Computed values

Calculations on Zn_In in delafossite AgInO2 (1 in 7) with B3PW91 yield a calculated ε(lowest unoccupied) − ε(highest occupied) of 0.000 eV.
With RS-DDH, we obtain for a neutral Cu vacancy in BaSrCu2S2F2 in P4mm (32-atom cell) a calculated ε(lowest unoccupied) − ε(highest occupied) of 0.000 eV.